Co3Ni5 (Cmmm) / DFT-r2SCAN / K0 219 GPa
AlFe₃Si₂ (P3̄m1) / DFT-r2SCAN / K0 252 GPa
ZnMnCl4 (P21/c) / r²SCAN+U+rVV10 / K0 22 GPa
InScS₃ (I4₁/amd) / DFT-r2SCAN / K0 58 GPa
IrBiO₄ (C2/c) / DFT-r2SCAN / K0 109 GPa
Zn₂CaSr (Pmc2₁) / r²SCAN+rVV10 / K0 31 GPa
MgCu₂SiSeS₃ (Pmn2₁) / r²SCAN+rVV10 / K0 79 GPa
In₃ZnSc₄ (P4/mmm) / DFT-r2SCAN / K0 74 GPa
ZrSi₂ (Fddd) / DFT-r2SCAN / K0 133 GPa
Pb₃Sr₂O₈ (C2/m) / DFT-r2SCAN / K0 94 GPa
FeTiO3 (Cc) / r²SCAN+U / K0 180 GPa [measured: FeTiO3 (ilmenite, R-3): bulk modulus = 170 GPa]
Hf₂O₉As₂ (C2/m) / DFT-r2SCAN / K0 82 GPa
MnCN₂ (R3̄m) / DFT-r2SCAN / K0 103 GPa
Pd₃Cd₂O₈ (C2/m) / r²SCAN+U / K0 137 GPa
As2P3Se9 (P21/c) / r²SCAN+rVV10 / K0 23 GPa
Y3NiGe2 (Pnma) / r²SCAN+rVV10 / K0 84 GPa